First-principles data

Task: estimate the r2SCAN+rVV10 result for unsaturated Si bond on an Si atom bonded to one Ge, one O and one Si near the interface of HfO2/SiO2 on Si0.75Ge0.25(001) with the in-plane lattice constant of Si (0.6 Å into the Si0.75Ge0.25 from interface 1, the upper (001) face of Si0.75Ge0.25 against SiO2, total charge 0, reaction: among the atoms of Si-Cl + H2O, a step that breaks Si-Cl and O-H and forms Si-O, Hf-Cl and O-H) (remark: one path at one site in one model; a more direct path may be much lower; not checked against measurements).
Answer: transition-state energy ETS referenced to the isolated neutral passivated dangling bond and H2O(g) 1.84 eV

Task: estimate the HSE06 on r2SCAN geometries result for an O atom (bonded to 4 In; 3.18 Å from the defect) at an O vacancy (charge 0; the missing O was bonded to 3 In; nearest metals In at 1.7 Å, In at 1.8 Å, In at 2.2 Å, In at 3.2 Å and Ga at 3.6 Å) in In-Ga-Zn oxide (amorphous, 3:1:1 metal atomic ratio) (remark: such values missed their lab check; a learned potential made the glass).
Answer: ¹⁷O C_Q 1.79 MHz